## Rh2CoAl4 (#123), Ni replacing Rh (NiRh) (site 1 of 2), 1 out of 8
HISS results
density of states within about 0.4 eV of the Fermi level: 0.267 states/eV per atom
spin polarisation near the Fermi level: 21.91 %
net spin moment of the cell: 3.52 μB
largest spin moment on one atom: 1.484 μB

## ZrTi4N5 (#87)
GGA-PBEsol results
density of states within about 0.4 eV of the Fermi level: 0.425 states/eV per atom

## Ta2Pd3 (#139), W replacing Ta (WTa), 1 out of 10
GGA-PBEsol results
density of states within about 0.4 eV of the Fermi level: 0.674 states/eV per atom

## HfNbTi2O8 (#25), neutral vacant O site (VO) (site 6 of 8), 24-atom supercell
GGA-PBEsol results
density of states within about 0.4 eV of the Fermi level: 0.383 states/eV per atom

## La2Ru3Co (#166), neutral interstitial O (O_i), 24-atom supercell
WC results
density of states within about 0.4 eV of the Fermi level: 1.221 states/eV per atom
spin polarisation near the Fermi level: -12.77 %
net spin moment of the cell: 1.602 μB
largest spin moment on one atom: 0.636 μB

## ZrCoSi (#62), Ge replacing Si (GeSi), doped with 12.5% germanium
HSE results
density of states within about 0.4 eV of the Fermi level: 0.457 states/eV per atom

## SrPtAl6 (#123), Cu replacing Pt (CuPt), 1 out of 4
r²SCAN+SOC results
density of states within about 0.4 eV of the Fermi level: 0.263 states/eV per atom

## Ti2PdCu2 (P4/nmm)
r²SCAN results
density of states within about 0.4 eV of the Fermi level: 0.517 states/eV per atom

## LaYGeSe (#160), Si replacing Ge (SiGe), 1 out of 7
r²SCAN+SOC results
remark: doubtful: the average over energy may be far from the value at the Fermi level itself, and can even change the other way
density of states within about 0.4 eV of the Fermi level: 0.263 states/eV per atom

## BaCaZn (#123)
N12 results
density of states within about 0.4 eV of the Fermi level: 0.931 states/eV per atom

## La2Ni2GeAs (#187), neutral Ge self-interstitial (Ge_i), 24-atom supercell
HSE results
density of states within about 0.4 eV of the Fermi level: 0.335 states/eV per atom

## Nb4Cr4CN3 (Amm2), S substituting for N (site 2 of 2), 1 in 6
GGA-PBEsol results
density of states within about 0.4 eV of the Fermi level: 0.462 states/eV per atom